According to rev-vdW-DF2, RuO3(OH) adsorbed at the Ru/Si-terminated (110) face of CsCl-type RuSi (remark: this method missed its lab check) has a formation energy w.r.t. Ru(s) + H2O(g) + H2(g) of 0.99 eV.

According to r2SCAN+rVV10, the reaction O-H* + Mo(PhEt)2 → O-Mo(PhEt)(PhEt·H)* (Mo(PhEt)2 = bis(ethylbenzene)molybdenum) at a full inhibitor layer of trimethoxy(propyl)silane (bound by Si(nPr)(OMe)3 + H* → SiC5H13O2* + CH4O; 2.8 per nm²) on amorphous SiO2 with 4.1 OH per nm² (1.45 nm² cell) (remark: not checked against measurements; one patch of a glass that a learned potential made; the slab has a lower form) has a ΔE, separated reactants → adsorbed products of 2.37 eV.

At the r2SCAN+rVV10//rev-vdW-DF2 level, CH2NHC adsorbed on Ni-terminated δ-Ni2Si(100) (axes b < a < c) (remark: the same calculation in rev-vdW-DF2 missed its lab check) shows a formation energy relative to CH4(g), NH3(g) and H2(g) of 3.46 eV.

At the transition-state theory on r2SCAN+rVV10 level, the reaction Hf(OiPr)4 → Hf(OiPr)3* + OiPr* (Hf(OiPr)4 = tetraisopropoxohafnium) on Mo (110), bare (A = 1.54 nm², P = 10 Pa) (remark: this method missed its lab check on sticking probabilities; the product can fall back, so it assumes a further step that takes 1 s) shows a log₁₀ of the net reaction rate per surface site (s⁻¹) at 150 °C, side reactions ignored of 3.6, a log₁₀ of the net reaction rate per surface site (s⁻¹) at 250 °C, side reactions ignored of 3.2, a log₁₀ of the net reaction rate per surface site (s⁻¹) at 350 °C, side reactions ignored of 2.9 and a log₁₀ of the net reaction rate per surface site (s⁻¹) at 450 °C, side reactions ignored of 2.7.

According to PBEsol (partly with r2SCAN force constants) + T-matrix and Boltzmann transport, Ta on Al's site in wurtzite AlN [P63mc] (charge +2, no free-carrier scattering, 1e20 defects/cm³, averaged over directions) (remark: the same calculation in r2SCAN missed its lab check on dopants that give free carriers; the defect's scattering is probably a little low) has a phonon thermal conductivity at room temperature with defect-induced force-constant changes but no mass difference of 214 W/(m·K).

According to r2SCAN+rVV10//rev-vdW-DF2, CpH adsorbed on Si-terminated TiSi(210) (axes b < c < a) (remark: the same calculation in rev-vdW-DF2 missed its lab check) has an E_ads (negative if bound) of -0.99 eV and a formation energy with CH4(g) and H2(g) as reference states of 5.77 eV.

According to harmonic transition-state theory on r2SCAN+rVV10//rev-vdW-DF2, the loss of one F atom from adsorbed W(C2H5)F to the W(110) surface, leaving W(C2H5)* and F* (remark: the same calculation in rev-vdW-DF2 missed its lab check on barriers) has a log10 of the forward rate constant in s⁻¹ at 200 °C of 0.5, a log10 of the forward rate constant in s⁻¹ at 300 °C of 2.6, a log10 of the forward rate constant in s⁻¹ at 400 °C of 4.1 and a log10 of the reverse rate constant in s⁻¹ at 300 °C, per site at unit coverages of 10.2.

According to GGA-PBEsol, interstitial Li in MgO [Fm-3m] (in the lowest form on its migration path) (remark: not checked against measurements) has an Ω_rel for q = +1 with E_F at the valence-band maximum of 9.2 Å^3 and a relaxation volume of the defect with charge +1, electron chemical potential at the CBM of 18.9 Å^3.

According to rev-vdW-DF2, Cu_Hf defect in a free-standing 1T-HfS2 monolayer (remark: such values missed their lab check) has an ε(1-/2-) − E_v of 1.15 eV, an E_c − ε(1-/2-) of 0.07 eV and a (-1/-2) transition level referenced to vacuum of -5.37 eV.

According to rev-vdW-DF2, CoCp2 adsorbed on Co(0001) (remark: this method missed its lab check on binding energies) has a harmonic free energy of adsorption at 10 Pa and 200 °C of -0.02 eV, a harmonic free energy of adsorption at 10 Pa and 300 °C of 0.25 eV and a harmonic free energy of adsorption at 10 Pa and 400 °C of 0.52 eV.

At the B2GP-PLYP-D3(BJ)//ωB97X-D3(BJ) level, non-resonant production of the fragment ion pair As⁺ + CF3⁻ by electron impact on gaseous As(CF3) (remark: not checked against measurements; an atom's spin-orbit lowering may be too small) shows a thermodynamic threshold energy at 0 K of 10.28 eV.

According to GGA-PBEsol, a 4-atom Mo cluster on θ-TaN(0001) terminated by one monolayer of NH in the next N positions (remark: an idealized termination; the same calculation in r2SCAN+rVV10 missed its lab check; reactions weren't searched for, so a lower one may exist) has a relative energy of the surface-bond-cleaving geometry versus the lowest-lying intact geometry of -1.75 eV.

According to RPBE on r2SCAN+rVV10 geometries, an MFM capacitor at 0 V (ferroelectric: tetragonal P4mm BaTiO3 (001), both electrodes: Pt (001)) (17 cation planes thick, ending in BaO, at -3% biaxial strain, fcc Pt strained to fit the film, single domain) (remark: the same calculation in HSE06 missed its lab check; an interface reacted) has an electron barrier height for polarization directed away from the interface of 0.40 eV, a conduction-band offset from the electrode Fermi level (P toward the interface) of 0.67 eV, a p-type Schottky barrier with polarisation pointing away from the interface of 1.58 eV and a hole barrier Φ_h at the interface with positive bound polarization charge of 1.31 eV.

At the r²SCAN level, H_i in low-density a-InGaZnO4 (ρ = 5.24 g/cm³) (charge +1 (hydroxyl), O–Zn bond length 2.05 Å, O–In 2.23 and 2.23 Å, H to next O 2.27 Å) (remark: a learned potential made the glass; this method's wavenumbers just missed their lab check) shows a harmonic O–H stretch wavenumber of 3624 cm⁻¹, an oxygen–hydrogen bond length of 0.972 Å and a net Bader charge of H of 0.59 e.

According to HSE06 on r2SCAN geometries, an H atom (of a hydroxyl; nearest O at 1.005 and 1.69 Å; its O has Zn at 1.97 Å (which has 4 O), In at 2.15 Å (5 O), Zn at 2.24 Å (4 O)) at interstitial H (charge +1; as a hydroxyl; nearest metals Zn at 2.4 Å, In at 2.5 Å, Zn at 2.6 Å, In at 2.7 Å and Ga at 3.0 Å) in amorphous In-Ga-Zn-O (In:Ga:Zn = 4:2:3) (remark: such values missed their lab check, which had only other elements; a learned potential made the glass) has a ²H quadrupole coupling constant C_Q of 0.184 MHz and an electric field gradient asymmetry parameter of 0.08.

At the scalar-relativistic CCSD(T) level, a pair of neutral Be and Y atoms in vacuum (lowest electronic state found, unrestricted calculation) (remark: less sure, as one determinant describes the pair poorly; unlike r2SCAN's) shows a net number of unpaired electrons at 1.8 Å of 3.

According to optB88-vdW//r2SCAN+rVV10, the reaction [C2H5O]* + MoCl5 → Cl* + [C2H5O]MoCl4 at a full inhibitor layer of ethanol (bound by EtOH + OH* → C2H5O* + H2O; 5.4 per nm²), less one molecule per cell, on amorphous Al2O3 surface bearing 7.2 OH groups per nm² (1.11 nm² supercell) (remark: not checked against measurements; one patch of a glass that a learned potential made; the slab has a lower form) has an E(separated products) − E(separated reactants) of 0.40 eV.

According to B2GP-PLYP-D3(BJ)//ωB97X-D3(BJ), the gas-phase dissociative ionization e⁻ + Ti(NH2)2(NMe2) → Ti(NH2)2 + NMe2⁺ + 2 e⁻ (remark: not checked against measurements; a ground state's spin is unsure; the ion is taken intact, though it has a lower isomer) has a thermodynamic threshold energy at 0 K of 12.48 eV.

According to r2SCAN+rVV10, polar orthorhombic (Pca21) ZrO2 with Ca on 3.12% of the cation sites and compensating vacancies on 1.56% of the O sites (clamped to the polar phase's (111) plane at 0% biaxial strain, in its own lowest orientation, one quasi-random Zr31CaO63 cell) has a Ca effective coordination number of 6.0, an average bond distance of Ca to its bonded neighbors of 2.302 Å, a Zr effective coordination number of 6.7, an average bond distance of Zr to its bonded neighbors of 2.143 Å, an O effective coordination number of 3.4 and an average bond distance of O to its bonded neighbors of 2.145 Å.

According to PBE0-D3(BJ), the gas-phase reaction TiH(OiPr)3 → Ti(OiPr)2 + iPrOH (remark: not checked against measurements; the saddle lies below the separated products; the products need a change of spin) has a single-step enthalpy barrier at 298 K of 236.4 kJ mol⁻¹ and an entropy of activation at 298 K and 1 bar (one step) of 2 J/(mol K).

At the r²SCAN level, F_O in amorphous In-Ga-Zn-O (In:Ga:Zn = 1:1:4) (E_F at the CBM, chemical potentials referenced to ½F2 and ½O2) (remark: a learned potential made the glass; not checked against measurements) shows a SD of E_form over sites (charge state +1) of 0.30 eV.

At the binary-encounter-Bethe (BEB) theory on Hartree-Fock orbitals with an ωB97M-V threshold level, gaseous Fe(CO)4(NH3) (name: amminetetracarbonyliron) (remark: not checked against measurements; its ionization threshold is unsure; Hartree-Fock's electronic state may differ from DFT's) shows a total ionization cross section at an incident electron energy of 50 eV of 14.0 Å², a total ionization cross section at an incident electron energy of 70 eV of 15.9 Å², a total ionization cross section at an incident electron energy of 100 eV of 16.6 Å², a total ionization cross section at an incident electron energy of 200 eV of 14.6 Å², a total ionization cross section at an incident electron energy of 500 eV of 9.38 Å² and a total ionization cross section at an incident electron energy of 1000 eV of 5.91 Å².

At the r2SCAN ΔSCF on r2SCAN+rVV10 geometries level, a surface Co atom (bonded to 7 Si, and to Br of the adsorbate; 0.5 Å below the adsorbate-free surface's top heavy atom) beside adsorbed atomic Br on clean Si-Co-Si trilayer-terminated CoSi2(111) (coverage 0.91 × 10¹⁴ cm⁻²) (remark: its lab check passed, but had no case like this; its calibration, in a metal, may not carry over) shows an E_B(Co 2p3/2) (E_F = 0, calibrated to one experimental line) of 778.22 eV.

At the HSE06-D3(BJ)//r2SCAN+rVV10 level, the ligand transfer F* + CCl4 → Cl* + CFCl3, which hands Cl to a top Ga atom (originally bonded to 3 F and 2 O) on fluorinated β-Ga2O3(010), with 11.6 F per nm² (1.37 nm² cell) (remark: r2SCAN+rVV10 missed its lab check on barriers; includes a rearrangement after desorption; the saddle may be that of another motion; the surface is metastable, as it has a lower form) shows a highest overall barrier between any state and a later state, with the desorption step counted of 0.59 eV.